compound	system	functional	remark	result
indium gallium oxide (amorphous, 1 In per 2 Ga)	In atom (bonded to 5 O; 3.42 Å from the defect) at an O vacancy holding one H (charge -1; as H on metal; the missing O was bonded to 2 In and 1 Ga; nearest metals In at 1.6 Å, Ga at 1.8 Å, In at 2.5 Å, Ga at 3.1 Å and Ga at 3.3 Å)	DFT-r2SCAN	such values missed their lab check, which had only other elements; a learned potential made the glass; metals trap two of the electrons, and in HSE06 such forms are almost never as stable as charge +1	quadrupole coupling C_Q of ¹¹⁵In -220 MHz; field-gradient asymmetry η 0.54
indium zinc oxide (amorphous, 1 In per 2 Zn)	In atom (bonded to 5 O; 2.64 Å from the defect) at interstitial H (charge +1; as a hydroxyl; nearest metals Zn at 2.4 Å, Zn at 2.4 Å, Zn at 2.5 Å, Zn at 2.6 Å and In at 2.6 Å)	LAK on r²SCAN geometries	such values missed their lab check, which had only other elements; a learned potential made the glass	quadrupole coupling C_Q of ¹¹⁵In 372 MHz
indium gallium oxide (amorphous, 3 In per 1 Ga)	In atom (bonded to 5 O and 1 H; to 6 O without the defect; 2.33 Å from the defect) at an O vacancy holding one H (charge +1; as H on metal; the missing O was bonded to 2 In and 2 Ga; nearest metals Ga at 1.9 Å, In at 2.3 Å, Ga at 2.4 Å, In at 2.5 Å and Ga at 3.4 Å)	LAK on r²SCAN geometries	such values missed their lab check, which had only other elements; a learned potential made the glass; the structure isn't a minimum in HSE06; includes a lasting rearrangement of the glass	quadrupole coupling C_Q of ¹¹⁵In -300 MHz
In₂O₃ with an amorphous structure	In atom (bonded to 5 O at 2.04 to 2.23 Å), quenched structure 5, no defects	DFT-r2SCAN	such values missed their lab check, which had only other elements; a learned potential made the glass	quadrupole coupling C_Q of ¹¹⁵In 232 MHz; field-gradient asymmetry η 0.76
indium zinc oxide (amorphous, 2 In per 1 Zn)	In atom (neighbours O at 2.09, 2.10, 2.11, 2.17 and 2.48 Å; H at 1.87 Å; nearest metal Zn at 3.21 Å; 1.87 Å from the defect) at an O vacancy holding two H (charge 0; as two H on metals; the missing O was bonded to 3 In and 1 Zn; nearest metals In at 2.0 Å, In at 2.1 Å, In at 2.4 Å, Zn at 2.7 Å and In at 3.3 Å)	DFT-r2SCAN	such values missed their lab check, which had only other elements; a learned potential made the glass	quadrupole coupling C_Q of ¹¹⁵In 210 MHz; field-gradient asymmetry η 0.61
a-InGaZnO (In:Ga:Zn = 1:2:1)	In atom (bonded to 5 O at 2.04 to 2.20 Å), quenched structure 8, no defects	DFT-r2SCAN	such values missed their lab check, which had only other elements; a learned potential made the glass	quadrupole coupling C_Q of ¹¹⁵In -291 MHz; field-gradient asymmetry η 0.62
a-InGaZnO (In:Ga:Zn = 1:3:2)	In atom (neighbours O at 2.09, 2.12, 2.14 and 2.22 Å; H at 1.79 Å; nearest metal Zn at 3.03 Å; 1.79 Å from the defect) at an O vacancy with one H 2.5 Å away (charge -1; as H on metal; the missing O was bonded to 2 In, 1 Ga and 1 Zn; the metals nearest to the vacant site are In at 1.8 Å, In at 1.9 Å, Ga at 2.3 Å, Zn at 2.5 Å and Zn at 3.7 Å)	LAK on r²SCAN geometries	such values missed their lab check, which had only other elements; a learned potential made the glass; metals trap two of the electrons, and in HSE06 such forms are almost never as stable as charge +1	quadrupole coupling C_Q of ¹¹⁵In -105 MHz; field-gradient asymmetry η 0.62
amorphous In-Ga oxide (In:Ga = 2:1)	In atom (bonded to 5 O at 2.06 to 2.24 Å), defect-free, quenched sample 7	DFT-r2SCAN	such values missed their lab check, which had only other elements; a learned potential made the glass	quadrupole coupling C_Q of ¹¹⁵In 228 MHz; field-gradient asymmetry η 0.82
a-InGaZnO (In:Ga:Zn = 5:1:3)	In atom (with a share of the trapped electrons; neighbours O at 2.07, 2.10, 2.26 and 2.29 Å; nearest metal In at 2.83 Å; 1.98 Å from the defect) at an O vacancy holding one H (charge -1; as H on metal; the missing O was bonded to 2 In and 2 Zn; nearest metals In at 1.7 Å, In at 2.0 Å, Zn at 2.3 Å, Zn at 2.9 Å and Ga at 3.6 Å)	DFT-r2SCAN	such values missed their lab check, which had only other elements; a learned potential made the glass; it may ionize in a larger cell; metals trap two of the electrons, and in HSE06 such forms are almost never as stable as charge +1	quadrupole coupling C_Q of ¹¹⁵In -266 MHz; field-gradient asymmetry η 0.62
a-InGaZnO (In:Ga:Zn = 2:1:3)	In atom (bonded to 5 O at 2.08 to 2.25 Å), quenched structure 3, no defects	DFT-r2SCAN	such values missed their lab check, which had only other elements; a learned potential made the glass	quadrupole coupling C_Q of ¹¹⁵In 102 MHz; field-gradient asymmetry η 0.67
a-InGaZnO (In:Ga:Zn = 4:1:1)	In atom (bonded to 6 O; 3.81 Å from the defect) at interstitial H (charge +1; as a hydroxyl; nearest metals In at 2.6 Å, In at 2.7 Å, In at 2.7 Å, In at 3.0 Å and In at 3.1 Å)	LAK on r²SCAN geometries	such values missed their lab check, which had only other elements; a learned potential made the glass	quadrupole coupling C_Q of ¹¹⁵In -199 MHz
indium zinc oxide (amorphous, 1 In per 1 Zn)	In atom (bonded to 5 O and 1 H; to 6 O without the defect; 2.31 Å from the defect) at an O vacancy holding two H (charge +2; as one H on metal and a hydroxyl; the missing O was bonded to 3 In and 1 Zn; nearest metals Zn at 1.8 Å, In at 2.2 Å, In at 2.3 Å, In at 2.8 Å and In at 3.0 Å)	LAK on r²SCAN geometries	such values missed their lab check, which had only other elements; a learned potential made the glass	quadrupole coupling C_Q of ¹¹⁵In 68 MHz
a-InGaZnO (In:Ga:Zn = 2:3:1)	In atom (bonded to 6 O; 2.76 Å from the defect) at interstitial H (charge +1; as a hydroxyl; nearest metals Ga at 2.4 Å, Ga at 2.5 Å, Ga at 2.6 Å, In at 2.8 Å and Zn at 2.8 Å)	LAK on r²SCAN geometries	such values missed their lab check, which had only other elements; a learned potential made the glass	quadrupole coupling C_Q of ¹¹⁵In -240 MHz
indium zinc oxide (amorphous, 1 In per 3 Zn)	In atom (bonded to 4 O; 3.71 Å from the defect) at interstitial H (charge -1; as H on metal; nearest metals Zn at 1.6 Å, Zn at 1.7 Å, Zn at 2.8 Å, Zn at 3.1 Å and Zn at 3.2 Å)	DFT-r2SCAN	such values missed their lab check, which had only other elements; a learned potential made the glass; usually not the lowest form at this charge; includes a lasting rearrangement of the glass	quadrupole coupling C_Q of ¹¹⁵In 230 MHz; field-gradient asymmetry η 0.77
amorphous In-Ga-Zn oxide (In:Ga:Zn = 3:1:1)	In atom (bonded to 6 O; to 5 O without the defect; 3.14 Å from the defect) at an O vacancy (charge +2; the missing O was bonded to 4 In; nearest metals In at 2.2 Å, In at 2.6 Å, In at 2.7 Å, In at 3.1 Å and In at 3.6 Å)	DFT-r2SCAN	such values missed their lab check, which had only other elements; a learned potential made the glass	quadrupole coupling C_Q of ¹¹⁵In -289 MHz; field-gradient asymmetry η 0.49
a-InGaZnO (In:Ga:Zn = 3:2:1)	In atom (with a share of the trapped electrons; neighbours O at 2.08, 2.13 and 2.18 Å; nearest metal In at 2.92 Å; 1.67 Å from the defect) at an O vacancy (charge 0; the missing O was bonded to 4 In; nearest metals In at 1.7 Å, In at 2.1 Å, In at 2.1 Å, In at 2.3 Å and Ga at 3.3 Å)	HSE06 on r²SCAN geometries	such values missed their lab check, which had only other elements; a learned potential made the glass	quadrupole coupling C_Q of ¹¹⁵In -226 MHz; field-gradient asymmetry η 0.58